First-principles data

| Crystal | Space group | Case | Theory | Result |
|---|---|---|---|---|
| TiPd4Al3 | #166 | (11-20) slab, 4.3 Å slab | r2SCAN+SOC | work function Φ 4.67 eV |
| Li8SrCaBi4 | #10 | - | MACE-MPA-0 (machine-learned potential) | heat of formation -0.64 eV per atom |